First-principles data

Formula	Symmetry	Method	Result
rhombohedral In2 Mg3 Pd2	#166	DFT-r2SCAN	In NQCC (absolute value) 273 MHz; highest ν_NQR(In) 45.5 MHz
BaBiF6	P42/mcm	DFT-r2SCAN	Bi NQCC (absolute value) 112 MHz; highest ν_NQR(Bi) 18.3 MHz
triclinic C6H20CuMnO16	#2	r²SCAN+U+rVV10	Mn NQCC (absolute value) 17.9 MHz; highest ν_NQR(Mn) 4.96 MHz
orthorhombic Br9 Nb2 S4 Tl5	#71	r²SCAN+rVV10	S NQCC (absolute value) 30.6 MHz; highest ν_NQR(S) 15.4 MHz
monoclinic Co2 Ni1 O6	#12	r²SCAN+U+rVV10	Co NQCC (absolute value) 136 MHz; highest ν_NQR(Co) 28.9 MHz
rhombohedral Cu1 Mn1 S1 Te1	#160	DFT-r2SCAN	Mn NQCC (absolute value) 22.6 MHz; highest ν_NQR(Mn) 6.79 MHz; Te-site V_zz -20.2 ×10²¹ V/m²; (V_xx − V_yy)/V_zz at the Te site 0.24; S-site V_zz 1.24 ×10²¹ V/m²; (V_xx − V_yy)/V_zz at the S site 0.26
rhombohedral Ca1 Mn1 O6 Sr3	#167	r²SCAN+U	Ca NQCC (absolute value) 7.04 MHz; highest ν_NQR(Ca) 1.51 MHz; Mn-site V_zz -0.33 ×10²¹ V/m²; (V_xx − V_yy)/V_zz at the Mn site 0.00; Mn NQCC (absolute value) 2.67 MHz; highest ν_NQR(Mn) 0.801 MHz
HfZr	C2/m	DFT-r2SCAN	Zr NQCC (absolute value) 20.6 MHz; highest ν_NQR(Zr) 6.17 MHz
orthorhombic In1 La1 Pt2	#38	DFT-r2SCAN	In NQCC (absolute value) 123 MHz; highest ν_NQR(In) 18.8 MHz
MnPt5Sb	P4/mmm	DFT-r2SCAN	Sb NQCC (absolute value) 46.6 MHz; highest ν_NQR(Sb) 14.0 MHz
tetragonal Ga2 Mg1 Ru2	#127	DFT-r2SCAN	Ru NQCC (absolute value) 31.7 MHz; highest ν_NQR(Ru) 9.51 MHz; Ga-site V_zz -1.13 ×10²¹ V/m²; (V_xx − V_yy)/V_zz at the Ga site 0.16; Ga NQCC (absolute value) 4.69 MHz; highest ν_NQR(Ga) 2.35 MHz
rhombohedral ordered NaI0.5Cl0.5	#166	r²SCAN+rVV10	I NQCC (absolute value) 156 MHz; highest ν_NQR(I) 46.9 MHz; Cl-site V_zz -2.48 ×10²¹ V/m²; (V_xx − V_yy)/V_zz at the Cl site 0.00; Cl NQCC (absolute value) 4.90 MHz; highest ν_NQR(Cl) 2.45 MHz
rhombohedral Ir1 O8 Rb3 Sr3	#166	DFT-r2SCAN	Sr NQCC (absolute value) 111 MHz; highest ν_NQR(Sr) 17.7 MHz
Ca3V2Cu2P4	P-3m1	DFT-r2SCAN	Cu NQCC (absolute value) 60.9 MHz; highest ν_NQR(Cu) 30.4 MHz
orthorhombic As1 Ca3 Sb1	#64	r²SCAN+rVV10	As NQCC (absolute value) 41.7 MHz; highest ν_NQR(As) 22.0 MHz
Cs2Rb3NaCl6	C2/m	r²SCAN+rVV10	Na NQCC (absolute value) 0.695 MHz; highest ν_NQR(Na) 0.356 MHz
rhombohedral Cu1 Mg1 Ru2 Y4	#166	DFT-r2SCAN	Ru NQCC (absolute value) 7.09 MHz; highest ν_NQR(Ru) 2.13 MHz; Cu-site V_zz 0.81 ×10²¹ V/m²; (V_xx − V_yy)/V_zz at the Cu site 0.00; Cu NQCC (absolute value) 4.31 MHz; highest ν_NQR(Cu) 2.15 MHz
orthorhombic Ge1 Li2 Mn1 O4	#31	r²SCAN+U	Mn NQCC (absolute value) 25.9 MHz; highest ν_NQR(Mn) 7.50 MHz; Ge-site V_zz 0.73 ×10²¹ V/m²; (V_xx − V_yy)/V_zz at the Ge site 0.79; Ge NQCC (absolute value) 3.44 MHz; highest ν_NQR(Ge) 0.544 MHz
tetragonal Ni1 Rh1 V2	#123	DFT-r2SCAN	Ni NQCC (absolute value) 0.181 MHz; highest ν_NQR(Ni) 0.091 MHz; Rh-site V_zz 1.97 ×10²¹ V/m²; (V_xx − V_yy)/V_zz at the Rh site 0.00
Ta2VRu5	Pbam	DFT-r2SCAN	V NQCC (absolute value) 4.31 MHz; highest ν_NQR(V) 0.890 MHz
tetragonal Ag8 Sr1 Zn4	#139	DFT-r2SCAN	Zn NQCC (absolute value) 6.38 MHz; highest ν_NQR(Zn) 1.80 MHz
hexagonal C2 Ga1 Mg1 V4	#187	DFT-r2SCAN	Ga NQCC (absolute value) 55.0 MHz; highest ν_NQR(Ga) 27.5 MHz; C-site V_zz 0.17 ×10²¹ V/m²; (V_xx − V_yy)/V_zz at the C site 0.00
monoclinic Ba2 Br6 Ni1	#14	r²SCAN+U+rVV10	Ni NQCC (absolute value) 10.6 MHz; highest ν_NQR(Ni) 5.84 MHz
monoclinic Ba1 Ca1 Ge1 Se4	#11	r²SCAN+rVV10	Ca NQCC (absolute value) 1.73 MHz; highest ν_NQR(Ca) 0.347 MHz; Ge-site V_zz 1.65 ×10²¹ V/m²; (V_xx − V_yy)/V_zz at the Ge site 0.33; Ge NQCC (absolute value) 7.81 MHz; highest ν_NQR(Ge) 1.29 MHz